Computed values

- B3 AlP: OFR2 elastic constant C33 131 GPa, elastic constant C44 63.1 GPa, elastic constant C66 63.1 GPa